1. Li2CaAg2P2 [R-3m], (10-11) surface, 7.3 Å film: DFT (r2SCAN) calculated bandgap 0.6 eV
2. BaLaAl₂Ge₂ [P3̄m1]: DFT (PBEsol) calculated bandgap 0.0 eV
3. Pd₂Ni₂AgIn₅ [P3m1]: DFT (PBEsol) calculated bandgap 0.0 eV
4. TaNbO₄F₂ [Imm2]: r2SCAN0 calculated bandgap 4.8 eV
5. TaRu2 [I41/amd], (101) surface, 7.6 Å film: HSEsol calculated bandgap 0.0 eV
6. CaMgBi [I4/mmm], (100) surface, 6.8 Å film: DFT-LDA calculated bandgap 0.0 eV
7. ZnAlSbTe [R3m], (112̄0) face, 6.5 Å thick: hybrid DFT (HSE06) calculated bandgap 1.2 eV
8. Ni₃AsS [Pmc2₁]: MS-PBEl calculated bandgap 0.0 eV
9. InGa₂AlP₄ [P4̄2m]: hybrid DFT (HSE06) calculated bandgap 2.2 eV
10. Sr₂Si₂S₃O₃ [Fmmm]: DFT (PBEsol) calculated bandgap 0.0 eV
11. SrMgLaIn [F4̄3m]: OFR2 calculated bandgap 0.0 eV
12. Ga₂Al₃As₃Sb₂ [I4̄m2]: hybrid DFT (HSE06) calculated bandgap 1.5 eV
13. Sc₄Pd₂NiZn [R3̄m], (112̄0) face, 4.6 Å thick: HSE03 calculated bandgap 0.0 eV
14. ScPdGa [Pnma]: DFT-LDA calculated bandgap 0.0 eV
15. CrIr [P4/mmm], (101) surface, 4.3 Å film: HISS calculated bandgap 0.0 eV
16. V₃GaC [Cmcm], (110) face, 11.3 Å thick: HSE12 calculated bandgap 0.0 eV